Calculated properties

At the r²SCAN+rVV10 level, a single Rh adatom at an Ta-substituted A-type step of Rh(111), with every second edge atom replaced by Ta (remark: this method missed its lab check on barriers; the program warned about an electronic state; the slab's magnetism may be an artefact; the added element's arrangement is assumed) shows a hopping barrier along the step's foot of 1.001 eV.